Computed values

At the transition-state theory on rev-vdW-DF2//r2SCAN+rVV10 (no better than guessing on published processes) level, the initial uptake of HfI4 after the inhibitor bis(dimethylamino)dimethylsilane (100 Pa; a full layer wherever it stays) on bare W(110) versus amorphous Si3N4 with 4.3 NH2 and 4.3 NH per nm² (precursor at 10 Pa) (remark: this method missed its lab check on sticking probabilities; first steps on ideal surfaces, not a film's selectivity; one patch of a glass that a learned potential made; the limits are for a further step that takes 1 s or no time; the slab has a lower form; this approach missed its lab check on selectivity; uptake on Si3N4 may be too high; uptake on W(110) is rough) shows a lower limit of log10 of the uptake rate on W(110) over that on Si3N4 (150 °C) of -15.3, a lower limit of log10 of the uptake rate on W(110) over that on Si3N4 (250 °C) of -13.3, a lower limit of log10 of the uptake rate on W(110) over that on Si3N4 (350 °C) of -11.8, a upper limit of log10 of the uptake rate on W(110) over that on Si3N4 (150 °C) of -9.7, a upper limit of log10 of the uptake rate on W(110) over that on Si3N4 (250 °C) of -8.8 and a upper limit of log10 of the uptake rate on W(110) over that on Si3N4 (350 °C) of -8.2.